Calculated properties

HSE06 run on wurtzite GaN (P63mc), P on N's site, charge +1, spin 1/2, about C1 symmetry, nucleus: P with 4 Ga at 2.23 to 2.29 Å, part of the defect and with the most spin finished: net spin on the atom (in its Voronoi cell) = 0.351 electrons, net s spin on the atom (in its PAW sphere) = 0.005 electrons, net p spin on the atom (in its PAW sphere) = 0.224 electrons, net d spin on the atom (in its PAW sphere) = 0.002 electrons